First-principles data

* HLuO2 (#205): GGA-PBEsol G_Hill 76.71 GPa, Hill-averaged Young's modulus 199.1 GPa, single-crystal elastic constant C11 272.7 GPa, single-crystal elastic constant C12 110.2 GPa, single-crystal elastic constant C44 73.80 GPa
* MoGeSi (P21/m), +3% uniaxial strain along [100], other dimensions held: GGA-PBEsol calculated band gap 0.00 eV
* LaAl2Ge2 (#164), +0.75% biaxial strain in the (0001) plane: GGA-PBEsol lattice strain Δd/d0 of the (0001) planes -0.651 %
* SrCaSn2O6 (#225): AM05 average electron effective mass 0.18 m_0
* ordered Ge0.2Si0.8 (#166), +1.8% shear strain between [11-20] and [1-100]: GGA-PBEsol calculated Eg (direct) 1.129 eV
* Y2CoTiO6 (#225): rev-vdW-DF2+U total density of states (TDOS) at EF 0.259 states/eV per atom, spin polarization ratio near the Fermi energy 78.57 %, maximum atom-resolved spin moment 0.719 μB
* ilmenite-type NaNbO3 (R-3): GGA-PBEsol (remark: doubtful) directionally averaged hole effective mass (harmonic mean) 2.579 m_0
* Ga3PAs2 (#156), +1.5% biaxial strain in the (0001) plane: GGA-PBE length of lattice vector a 4.065 Å, cell length c 9.751 Å, ρ_calc 4.640 g/cc, average nearest-neighbor distance ⟨dNN⟩ 2.449 Å, shortest Ga nearest-neighbour distance 2.390 Å, distance from Ga to its farthest first-shell neighbor 2.490 Å